Computed values

At the MACE-MPA-0 (machine-learned potential) level, V3Te2Se4 (Cm) (remark: doubtful: it includes the strain energy of another functional's geometry) shows a mixing enthalpy with respect to C2/m VTe2 and C2/m VSe2 of -8.424 meV per atom.